| compound | space group | case | functional | result |
|---|---|---|---|---|
| ZnAlSbTe | Pmn2$_1$, #31 | - | a learned potential, harmonic, on a structure that the potential relaxed and DFT didn't | minimum optical mode frequency at Γ from a machine-learning force field (MLFF, imaginary modes negative) 51 cm⁻¹; ML-potential frequency of the top Gamma-point phonon excluding the LO shift 344 cm⁻¹; minimum phonon frequency over cell-doubling q-points with a machine-learned interatomic potential (negative values denote imaginary frequencies) 33 cm⁻¹; largest imaginary phonon frequency from a machine-learning potential (given as negative, 0 if none) 0 cm⁻¹; phonon ω$_{max}$ (MLIP) 347 cm⁻¹; average phonon frequency from a machine-learning interatomic potential 167 cm⁻¹ |
| BaAgTeF | P4/nmm | - | a learned potential, harmonic, on a structure that the potential relaxed and DFT didn't | minimum optical mode frequency at Γ from a machine-learning force field (MLFF, imaginary modes negative) 43 cm⁻¹; ML-potential frequency of the top Gamma-point phonon excluding the LO shift 253 cm⁻¹; minimum phonon frequency over cell-doubling q-points with a machine-learned interatomic potential (negative values denote imaginary frequencies) 26 cm⁻¹; largest imaginary phonon frequency from a machine-learning potential (given as negative, 0 if none) 0 cm⁻¹; phonon ω$_{max}$ (MLIP) 319 cm⁻¹; average phonon frequency from a machine-learning interatomic potential 123 cm⁻¹ |
| Ru$_2$O$_5$ | C2/c, #15 | - | a learned potential, harmonic, on a structure that the potential relaxed and DFT didn't | minimum optical mode frequency at Γ from a machine-learning force field (MLFF, imaginary modes negative) 122 cm⁻¹; ML-potential frequency of the top Gamma-point phonon excluding the LO shift 748 cm⁻¹; minimum phonon frequency over cell-doubling q-points with a machine-learned interatomic potential (negative values denote imaginary frequencies) 64 cm⁻¹; largest imaginary phonon frequency from a machine-learning potential (given as negative, 0 if none) 0 cm⁻¹; phonon ω$_{max}$ (MLIP) 748 cm⁻¹; average phonon frequency from a machine-learning interatomic potential 404 cm⁻¹ |
| Y$_5$Ge$_6$ | Cmmm, #65 | element: Y | a learned potential, harmonic, on a structure that the potential relaxed and DFT didn't | minimum optical mode frequency at Γ from a machine-learning force field (MLFF, imaginary modes negative) 26 cm⁻¹; ML-potential frequency of the top Gamma-point phonon excluding the LO shift 266 cm⁻¹; minimum phonon frequency over cell-doubling q-points with a machine-learned interatomic potential (negative values denote imaginary frequencies) -17 cm⁻¹; largest imaginary phonon frequency from a machine-learning potential (given as negative, 0 if none) -17 cm⁻¹; phonon ω$_{max}$ (MLIP) 269 cm⁻¹ |